## bare tungsten(110), reaction HfCp(OMe)3 → C8H13HfO3* + H* (by C-H scission; HfCp(OMe)3 = (cyclopentadienyl)trimethoxohafnium) at a full inhibitor layer of aniline (bound by aniline → C6H6N* + ½ H2; 2.0 per nm²), less one molecule per cell,, in-plane cell area 1.48 nm², pressure of the gas 10 Pa
transition-state theory on r²SCAN+rVV10 results
remark: not checked against measurements; with estimated vibrations
log10 of the net rate per site in s⁻¹, ignoring competing reactions (150 °C): 4.1
log10 of the net rate per site in s⁻¹, ignoring competing reactions (250 °C): 4.1
log10 of the net rate per site in s⁻¹, ignoring competing reactions (350 °C): 4.1

## amorphous Si3N4 with 4.3 NH2 and 4.3 NH per nm², carrying the product of Mo(PhEt)2 → Mo(PhEt)* + PhEt, reaction Mo(PhEt)* + H2 → Mo(H2)* + PhEt (with further changes of bonds, with the co-reactant's H-H bond parted), 1.16 nm² cell, gas at 10 Pa
transition-state theory on rev-vdW-DF2//r²SCAN+rVV10 results
remark: not checked against measurements; a lower path may exist; its edge-sharing tetrahedra may be unusually reactive; one patch of a glass that a learned potential made; other bonds change too; the precursor's own reaction is doubtful; the saddle covers only part of the step; the slab has a lower form
log10 of the net rate per site in s⁻¹, ignoring competing reactions (150 °C): -14.1
log10 of the net rate per site in s⁻¹, ignoring competing reactions (250 °C): -10.8
log10 of the net rate per site in s⁻¹, ignoring competing reactions (350 °C): -8.5
log10 of the net rate per site in s⁻¹, ignoring competing reactions (450 °C): -6.8

## model SiOCH: methylated a-SiO2, 2.8 Si-CH3 nm⁻², 1.4 OH nm⁻², reaction O-[C3H9Si]* + Ir(acac)3 → O-Ir(acac)2* + [C3H9Si]acac (Ir(acac)3 = tris(acetylacetonato)iridium) at a full inhibitor layer of (dimethylamino)trimethylsilane (bound by SiMe3(NMe2) + H* → SiC3H9* + C2H7N; 0.7 per nm²), in-plane cell area 1.45 nm², pressure of the gas 10 Pa
transition-state theory on r²SCAN+rVV10 results
remark: not checked against measurements; crowded by its periodic images; from a constrained structure, not a true saddle; one patch of a glass that a learned potential made; the final products' energy is unknown; the slab may have a lower form; with estimated vibrations
log10 of the net rate per site in s⁻¹, ignoring competing reactions (150 °C): -43.7
log10 of the net rate per site in s⁻¹, ignoring competing reactions (250 °C): -36.2
log10 of the net rate per site in s⁻¹, ignoring competing reactions (350 °C): -31.1